Simulation summary

When O interstitial diffusion within the plane of the Σ3 (111)[1-10] symmetric tilt GB in CsCl-type RhAl is calculated with RPBE (remark: not checked against measurements), the segregation energy of the defect from the RhAl lattice interior (negative = trapped at the boundary) is -1.01 eV.